Calculated properties

According to r2SCAN, LiZn(SO4)F in Pnma has a rms displacement along one axis at 298 K (Li) of 0.139 Å, a rms displacement along one axis at 298 K (Zn) of 0.100 Å, a rms displacement along one axis at 298 K (S) of 0.084 Å, a rms displacement along one axis at 298 K (O) of 0.116 Å and a rms displacement along one axis at 298 K (F) of 0.102 Å.
According to r2SCAN, the Nb 3d level in monoclinic NbAlO4 in #12 (reference: niobium, in space group 229) has a binding energy from the valence band top of 204.62 eV, a binding energy shift of 2.32 eV, an initial state part of the shift of 0.23 eV and a screening part of the shift of 2.09 eV.
According to r2SCAN+U and HSE06, rhombohedral NiBiO3 in #146 has a largest longitudinal e of 0.91 C/m², a largest longitudinal d of 4.9 pC/N, a largest shear d of 5.8 pC/N, a size of hydrostatic d of 6.0 pC/N, a largest longitudinal g of 29.2 mV m/N and a largest thickness coupling k2 of 3.0 %.
According to r2SCAN, CaZnO2 in Pnma has an electron Frohlich coupling of 1.89, an electron polaron binding of 111 meV, an electron polaron mass of 0.52 m_e, a hole Frohlich coupling of 4.19, a hole polaron binding of 259 meV and a mean longitudinal polar phonon of 57 meV.
According to r2SCAN+rVV10, BaCaMgP2 in Cmc21 has an energy above hull of 0.0 meV/atom, a cohesive energy of 3.95 eV/atom and a density of 3.34 g/cm³.
According to r2SCAN+rVV10, Ba6Bi2SbP in P21/c (remark: has imaginary modes) has a most imaginary phonon frequency of -10 cm-1, a highest phonon frequency of 227 cm-1 and a highest longitudinal phonon frequency at gamma of 227 cm-1.
According to r2SCAN+U, BaMoO3 in C2221 has a calculated least direct gap of 1.22 eV.
At the r2SCAN+U level, tetragonal FeCoCaF6 in #102 shows a rms displacement along one axis at 0 K (Ca) of 0.049 Å, a rms displacement along one axis at 0 K (Co) of 0.043 Å, a rms displacement along one axis at 0 K (Fe) of 0.044 Å and a rms displacement along one axis at 0 K (F) of 0.068 Å.